First-principles data

DFT-PBEsol gives cubic SrVO3 (Pm-3m) (remark: the magnetic order is undecided) a net moment of 0.04 μB/atom.
r2SCAN+rVV10 predicts that SnBa4S5 (R-3m) has a net moment of 0.00 μB/atom.
DFT-r2SCAN predicts that InAg4Mg3 (R-3m) has a net moment of 0.00 μB/atom.
DFT-r2SCAN predicts that Ni12FeTi3 (P-6m2) has a net moment of 0.34 μB/atom.
DFT-r2SCAN predicts that DySnSbO6 (P312) (remark: 4f moments left out) has a net moment of 0.00 μB/atom.
DFT-r2SCAN predicts that Pb16Zn4Ti4Nb7AsO48 (Cm) has a net moment of 0.00 μB/atom.
DFT-r2SCAN gives Fe64PtSi63 (Pm-3m) (remark: the magnetic order is undecided) a net moment of 0.00 μB/atom.
DFT-r2SCAN predicts that PbCl2-type barium dibromide has a net moment of 0.00 μB/atom.
r2SCAN+rVV10 predicts that VMnTe3 (P2_1/m) has a net moment of 1.20 μB/atom.
DFT-r2SCAN predicts that Ti6PrSb7O24 (P1) (remark: 4f moments left out) has a net moment of 0.00 μB/atom.
rev-vdW-DF2 gives W7RhS16 (Amm2) a net moment of 0.00 μB/atom.
DFT-HSE06 predicts that VIn3O6 (R-3) has a net moment of 0.00 μB/atom.
DFT-r2SCAN predicts that Al2Ni5Fe (Cmmm) has a net moment of 0.52 μB/atom.
DFT-r2SCAN gives Au8SbO32As7 (C2) a net moment of 0.00 μB/atom.
DFT-r2SCAN predicts that Dy2Ni2Zn (Cmmm) (remark: 4f moments left out) has a net moment of 0.00 μB/atom.
DFT-PBEsol gives Al3Hf2C4 (P6_3/mmc) a net moment of 0.00 μB/atom.